First-principles data

According to rVV10, a 2D slab of hexagonal AsCo2Te2 (P6_3/mmc) (2 layers) (remark: doubtful) has a cleavage energy of 0.60 J m⁻².
According to GGA-PBEsol, a (100)-oriented surface of tetragonal C4MoTa4 (I4/m) (3.5 Å film) has a vacuum work function of 4.09 eV.
According to TM, W_{Ta} (site 2 of 2) in tetragonal NbRu6Ta2Ti3 (P4mm) (1 in 4) has a N(E) within ~0.4 eV of E_F of 0.806 states/eV per atom.
At the r²SCAN level, a (11-20)-oriented surface of rhombohedral AuMg4Pd3 (R-3m) (11.2 Å film) shows a ⟨d_NN⟩ of 2.693 Å, a z_max − z_min of the slab's atomic positions of 9.216 Å and a closest atom–atom distance of 2.616 Å.
According to r²SCAN, V_{Ca} (q = 0) in monoclinic CaP4Sr2 (Cc) (28-atom cell) has a mean radial displacement of the defect's first coordination shell (positive outward) of 0.053 Å and a maximum change in position of a host atom of 0.157 Å.
According to HSE, a (010)-oriented surface of orthorhombic Ag2BrCl (Fmm2) (5.9 Å film) has a theoretical minimum direct energy gap of 3.354 eV.
At the GGA-PBEsol level, laurionite-type HIOSr shows a formation energy per atom of -1.98 eV per atom.
According to vdW-DF-cx, CsVSe2 (C2/c) has a N(E) within ~0.2 eV of E_F of 0.982 states/eV per atom, a spin polarization around the Fermi energy of 61.44 % and a maximum local spin moment of 1.808 μB.
At the HSE06+D3 level, a 2D slab of monoclinic Ga2InTe3 (C2/m) (2 layers) shows a theoretical bandgap of 1.94 eV.
According to vdW-DF-C09, the (110) surface of Ta3Ru2Al (P4/mmm) (6.3 Å film) has a vacuum work function of 4.28 eV.
According to r²SCAN, Ti_{Sc} in tetragonal AlNb2Sc (P4/mmm) (1 in 8) has a N(E) within ~0.4 eV of E_F of 0.817 states/eV per atom.
According to r²SCAN, Cu3Au-type Cu3Pt has a lattice parameter a of 3.683 Å. As measured, it has a = 3.68 Å (cP4).